DFT results

Compound	Space group	System	Theory	Remark	Result	measured
monoclinic Zr4AsSe5	#12	-	SevenNet-0 (machine-learned potential)	-	atomic volume 24.3 A^3/atom	-
triclinic SiO2	#1	neutral O monovacancy (site 2 of 8), 24-atom cell	DSH	-	computed widest band gap in the vicinity of the Fermi level 9.342 eV; computed energy separation between the highest filled and lowest empty states 9.342 eV	undoped SiO2 (hexagonal, P3121): band gap = 8.9 eV (direct)
tetragonal PtBaGe3	#107	Bi dopant on a Ge site (5-fold site), 1 in 15	r2SCAN	-	a 4.647 angstrom; unit-cell parameter c 10.31 angstrom; doped-site bond distance d_avg, averaged over the 5 nearest neighbours 2.900 angstrom; ΔV_atom/V_atom 2.767 %	-
FeNiB	Ima2	-	PBEsol	-	electronic density of states near the Fermi level (within about 0.4 eV) 0.811 states/eV per atom; degree of spin polarisation around E_F -39.01 %; max. atomic spin moment m_s 1.852 Bohr magnetons	-
orthorhombic Ga6VTi5(001) surface	#71	5.8 Å film	HSE06	-	vacuum work function 4.25 eV	-
tetragonal Cu7Ag2(110) surface	#139	3.9 Å film	LDA	doubtful: it includes the strain energy of another functional's geometry	surface energy σ 1.68 J/m²	-
rhombohedral SnRbCl3	#148	-	DD-r2SCANH	-	computed widest band gap in the vicinity of the Fermi level 6.338 eV; computed energy separation between the highest filled and lowest empty states 6.338 eV	-
tetragonal MoW2Ta	#123	Nb dopant on a Ta site, 1 in 8	r2SCAN	-	electronic density of states near the Fermi level (within about 0.4 eV) 0.409 states/eV per atom	-
MoNi2Si3	R3m	(11-20) surface, 5.6 Å film	PBEsol	-	vacuum work function 4.59 eV	-
tetragonal Cs2SCl4Br2	#139	I dopant on a Br site, 1 in 8	r2SCAN	-	a 7.580 angstrom; unit-cell parameter c 10.11 angstrom; average distance from the dopant site to its nearest neighbor 2.684 angstrom; ΔV_atom/V_atom 1.129 %	-
rhombohedral InAg3Au	#160	Pb dopant on an In site, 1 in 7	BEEF-vdW	-	electronic density of states near the Fermi level (within about 0.4 eV) 0.297 states/eV per atom	-
Hf4CuZn3	P4/mmm	neutral Hf-on-Cu antisite, 32-atom cell, from the pure elements	r2SCAN+SOC	doubtful: it includes the strain energy of another functional's geometry	energy of formation 1.21 eV	-